DFT results

| compound | symmetry | system | method | remark | formation energy [eV] |
|---|---|---|---|---|---|
| Al2O3 | Pbcn | neutral vacancy on the Al sublattice (V_Al), 40-atom supercell, O-rich conditions | DFT-PBE | - | 3.87 |
| SnGe3SSe3 | R3m | neutral vacancy on the Ge sublattice (V_Ge) (next to 3 S and 3 Se), 32-site supercell, all Δμ = 0 relative to the elemental phases | SevenNet-l3i5 (machine-learned potential) | - | 0.22 |
| wurtzite GaN | - | neutral vacancy on the Ga sublattice (V_Ga), 36-atom supercell, N-rich conditions | DFT-r2SCAN | doubtful: it includes the strain energy of another functional's geometry | 6.09 |
| GaAlO3 | R32 | neutral Ga vacancy, 40-atom cell, from the pure elements | DFT-r2SCAN | - | 9.34 |
| Mo3B2 | P4/mbm | neutral B interstitial, 30-atom cell, B-rich | DFT-PBE | - | 2.80 |
| In2AlN3 | Cmc21 | neutral N vacancy (next to 2 Al and 2 In), 24-atom cell, from the pure elements | DFT-r2SCAN | doubtful: it includes the strain energy of another functional's geometry | 3.52 |
| TiSn3O8 | C222 | neutral vacancy on the O sublattice (V_O) (site 2 of 3), 36-site supercell, all Δμ = 0 relative to the elemental phases | DFT-PBE | - | 3.67 |
| InGa4AlN6 | P3m1 | neutral antisite In on the Ga sublattice (In_Ga) (site 3 of 4), 36-site supercell, all Δμ = 0 relative to the elemental phases | PBEsol+D3 | doubtful: it includes the strain energy of another functional's geometry | 1.16 |
| IrO2 | - | neutral O vacancy in a sheet, 36-atom cell, O-rich | SevenNet-l3i5 (machine-learned potential) | - | 3.61 |
| Zr3CN | R3c | neutral vacancy on the C sublattice (V_C), 30-site supercell, all Δμ = 0 relative to the elemental phases | PET-OMat-S (machine-learned potential) | - | 1.54 |
| InGaS2 | P-3m1 | neutral native In interstitial (In_i), in-plane strain: +0.75% biaxial, plane: (0001), cell size: 32 atoms, μi = μi(pure element) | PBE+D3(BJ) | doubtful | 1.60 |
| Sn3GeO8 | C2/m | neutral antisite Ge on the Sn sublattice (Ge_Sn) (site 1 of 2), 36-site supercell, all Δμ = 0 relative to the elemental phases | PBE+D3(BJ) | doubtful: it includes the strain energy of another functional's geometry | 0.45 |
| LaYO3 | R32 | neutral vacancy on the O sublattice (V_O) (site 1 of 2), 40-site supercell, all Δμ = 0 relative to the elemental phases | SevenNet-l3i5 (machine-learned potential) | - | 6.61 |
| NiAl3 | Cmmm | neutral Al vacancy (next to 8 Al and 4 Ni), 32-atom cell, Ni-rich | DFT-PBEsol | doubtful | 0.53 |
| SnSi7C6Ge2 | Pm | neutral antisite Sn on the Si sublattice (Sn_Si) (site 7 of 7), 32-site supercell, all Δμ = 0 relative to the elemental phases | PET-OMAD-S (machine-learned potential) | - | 2.28 |
| HfSSe | P3m1 | neutral Hf vacancy, 27-atom cell, from the pure elements | DFT (LDA) | doubtful: it includes the strain energy of another functional's geometry | 7.02 |
| YbTlSSe | R3m | neutral antisite S on the Se sublattice (S_Se), 28-site supercell, all Δμ = 0 relative to the elemental phases | DFT-r2SCAN | doubtful: it includes the strain energy of another functional's geometry | -0.28 |
| Sr3P4 | P1 | neutral vacancy on the P sublattice (V_P) (7-fold site), 28-atom supercell, P-rich conditions | MACE-MPA-0 (machine-learned potential) | - | 1.25 |
| MgZnSe2 | R-3m | neutral native Mg interstitial (Mg_i), 28-site supercell, all Δμ = 0 relative to the elemental phases | DFT-PBEsol | - | -0.16 |
| SrCu2As2 | I4/mmm | neutral interstitial N (N_i), 25-site supercell, all Δμ = 0 relative to the elemental phases | MS2 | doubtful: it includes the strain energy of another functional's geometry | 2.53 |
| Sc2In3Al3N8 | Cmm2 | neutral antisite In on the Sc sublattice (In_Sc) (site 1 of 2), 32-site supercell, all Δμ = 0 relative to the elemental phases | PET-OMat-S (machine-learned potential) | - | 3.21 |
| Ge3Si3N8 | R3 | neutral vacancy on the Si sublattice (V_Si), 28-site supercell, all Δμ = 0 relative to the elemental phases | DFT-PBE | doubtful: it includes the strain energy of another functional's geometry | 9.70 |
| NbZr3O8 | Pmm2 | neutral vacancy on the O sublattice (V_O) (site 2 of 6), 24-site supercell, all Δμ = 0 relative to the elemental phases | rVV10 | doubtful: it includes the strain energy of another functional's geometry | 6.05 |
| Al2GaBNP3 | Amm2 | neutral vacancy on the Ga sublattice (V_Ga), 32-site supercell, all Δμ = 0 relative to the elemental phases | DFT-PBEsol | - | 3.03 |